Formula & Space group & System & Method & Remark & Result \\
\hline
zinc-blende CdTe & F-43m & -2% biaxial strain in the (001) plane & LDA & - & strain energy E_s 3.841 meV per atom; mean biaxial stress (tension positive) -0.955 GPa \\
vacancy-ordered double perovskite Cs2SnCl6 & Fm-3m & +1% biaxial strain in the (001) plane, other dimensions held & PBEsol & - & strain energy E_s 0.219 meV per atom; mean biaxial stress (tension positive) 0.233 GPa \\
Nb3Sb & Pm-3n & -3.6% uniaxial strain along [001] & PET-MAD-S 1.6 (machine-learned potential) & - & strain energy E_s 20.33 meV per atom; stress along the uniaxial loading direction (positive for tension) -10.15 GPa \\
Sc3AlN4 & I4/mmm & +1% biaxial strain in the (001) plane, other dimensions held & MACE-MPA-0 (machine-learned potential) & - & strain energy E_s 3.241 meV per atom; mean biaxial stress (tension positive) 4.671 GPa \\
InAlO3 & R3m & -1.5% biaxial strain in the (0001) plane, other dimensions held & rev-vdW-DF2 & - & strain energy E_s 7.835 meV per atom; mean biaxial stress (tension positive) -7.213 GPa \\
osmium dioxide (OsO₂) & P4₂/mnm, tetragonal & +3% (001) biaxial strain, out-of-plane dimension fixed & PET-OMAD-S (machine-learned potential) & - & strain energy E_s 31.12 meV per atom; mean biaxial stress (tension positive) 14.55 GPa \\
zinc-blende GaAs & F-43m & +1.2% biaxial strain in the (001) plane & r²SCAN & - & strain energy E_s 2.444 meV per atom; mean biaxial stress (tension positive) 1.435 GPa \\
alpha-magnesium hydride & P4₂/mnm, tetragonal & uniaxial strain ε = -1% along [110] & AM05 & - & strain energy E_s 0.308 meV per atom; stress along the uniaxial loading direction (positive for tension) -0.973 GPa \\
fluorite-type cobalt disilicide & - & uniaxial strain ε = +0.75% along [001] & PET-MAD-S 1.6 (machine-learned potential) & - & strain energy E_s 0.146 meV per atom; stress along the uniaxial loading direction (positive for tension) 0.632 GPa \\
GaBP₂ & P3m1, trigonal & (0001) plane strained biaxially by +1% & SevenNet-l3i5 (machine-learned potential) & - & strain energy E_s 1.738 meV per atom; mean biaxial stress (tension positive) 1.711 GPa \\
cubic titanium carbide & - & (110) plane strained biaxially by +1.6% & PET-OMAD-S (machine-learned potential) & - & strain energy E_s 7.931 meV per atom; mean biaxial stress (tension positive) 7.846 GPa \\
boron nitride (BN) & P6̄m2, hexagonal & (0001) plane strained biaxially by -1.5% & LDA & - & strain energy E_s 14.54 meV per atom; mean biaxial stress (tension positive) -19.13 GPa \\
Ni3Si & Pm-3m & -1.6% uniaxial strain along [110] & PET-OMat-S (machine-learned potential) & - & strain energy E_s 2.688 meV per atom; stress along the uniaxial loading direction (positive for tension) -5.136 GPa \\
cesium hexachlorotitanate (Cs₂TiCl₆) & Fm3̄m, cubic & (001) plane strained biaxially by +1.6% & PET-OMAD-S (machine-learned potential) & - & strain energy E_s 0.870 meV per atom; mean biaxial stress (tension positive) 0.285 GPa \\
α-quartz SiO2 & P3121 & +0.5% biaxial strain in the (0001) plane & non-SCC DFTB (tight binding) & - & strain energy E_s 0.152 meV per atom; mean biaxial stress (tension positive) 0.381 GPa \\
cubic indium phosphide & F4̄3m, cubic & (001) plane strained biaxially by -1% & GFN1-xTB (tight binding) & - & strain energy E_s 1.303 meV per atom; mean biaxial stress (tension positive) -0.789 GPa \\
wurtzite aluminum nitride & - & (0001) plane strained biaxially by +2.4% & PBEsol & - & strain energy E_s 15.30 meV per atom; mean biaxial stress (tension positive) 9.721 GPa \\
galena (lead sulfide) & - & (001) plane strained biaxially by +2.4% & LDA & - & strain energy E_s 13.54 meV per atom; mean biaxial stress (tension positive) 3.543 GPa \\
CdCl2-type cadmium bromide & - & uniaxial strain ε = +4.5% along [112̄0] & PET-OMat-S+D3(BJ) (machine-learned potential) & - & strain energy E_s 6.165 meV per atom; stress along the uniaxial loading direction (positive for tension) 1.431 GPa \\
AlScN₂ & R3m, rhombohedral & uniaxial strain ε = -0.5% along [11̄00] & SevenNet-0+D3(BJ) (machine-learned potential) & - & strain energy E_s 0.191 meV per atom; stress along the uniaxial loading direction (positive for tension) -0.999 GPa \\
YB6 & Pm-3m & +4.5% biaxial strain in the (001) plane, other dimensions held & PET-MAD-S 1.6 (machine-learned potential) & - & strain energy E_s 51.59 meV per atom; mean biaxial stress (tension positive) 17.40 GPa \\
alpha-Sn & Fd-3m & +2.4% biaxial strain in the (111) plane & SevenNet-l3i5 (machine-learned potential) & - & strain energy E_s 3.782 meV per atom; mean biaxial stress (tension positive) 0.717 GPa \\
AlB2-type MgB2 & P6/mmm & -0.8% uniaxial strain along [0001] & CHGNet 0.3.0 (machine-learned potential) & - & strain energy E_s 0.460 meV per atom; stress along the uniaxial loading direction (positive for tension) -1.215 GPa \\
Sn₂GeSi & P4̄m2, tetragonal & uniaxial strain ε = +2% along [001] & RPBE & - & strain energy E_s 2.210 meV per atom; stress along the uniaxial loading direction (positive for tension) 1.243 GPa \\
Ni2Ga3 & P-3m1 & +2% biaxial strain in the (0001) plane & PBEsol & doubtful & strain energy E_s 9.273 meV per atom \\
alpha-GeTe & R3m & +2.4% biaxial strain in the (0001) plane, other dimensions held & PBE & - & strain energy E_s 9.409 meV per atom; mean biaxial stress (tension positive) 2.292 GPa \\
LiKTe & P4/nmm, tetragonal & uniaxial strain ε = +1% along [001] & vdW-DF-cx & - & strain energy E_s 0.218 meV per atom; stress along the uniaxial loading direction (positive for tension) 0.217 GPa \\
cubic barium fluoride & Fm3̄m, cubic & ε = +3% along [110], all other strain components zero & PBEsol & - & strain energy E_s 4.986 meV per atom; stress along the uniaxial loading direction (positive for tension) 2.680 GPa \\
magnesium germanium nitride (MgGeN₂) & R3m, rhombohedral & (0001) plane strained biaxially by -1.5% & PET-MAD-S 1.6 (machine-learned potential) & - & strain energy E_s 5.647 meV per atom; mean biaxial stress (tension positive) -5.274 GPa \\
Ca2N & R-3m & -0.75% biaxial strain in the (0001) plane & PET-OMAD-S (machine-learned potential) & - & strain energy E_s 1.188 meV per atom; mean biaxial stress (tension positive) -1.083 GPa \\
zinc-blende ZnSe & F4̄3m, cubic & (111) plane strained biaxially by +1% & PET-OMat-S+D3(BJ) (machine-learned potential) & - & strain energy E_s 1.821 meV per atom; mean biaxial stress (tension positive) 1.263 GPa \\
cristobalite-type BPO4 & I-4 & +1.5% biaxial strain in the (001) plane & PET-OMat-S (machine-learned potential) & - & strain energy E_s 1.384 meV per atom; mean biaxial stress (tension positive) 1.320 GPa \\